{"formula": "ordered Cd0.375Zn0.625O", "sg": "P3m1, no. 156", "case": "Ni_Zn (site 5 of 5), 1 in 15", "xc": "hybrid DFT (HSE06)", "remark": "doubtful: the moment doesn't fit the electron count, so bands are partly filled on this k-mesh", "calculated max. energy gap near E_F [eV]": 0.946, "calculated occupied-unoccupied gap [eV]": 0.000, "net spin magnetization integrated over the cell [Bohr magnetons]": 2.5, "largest atomic spin magnetic moment [Bohr magnetons]": 1.800}
{"formula": "SrZn2As2", "case": "(100) slab, about 8 Å thick (on the ordered crystal's own axes), with Bi for the outermost As", "xc": "DFT (LDA)", "work function Φ [eV]": 3.51}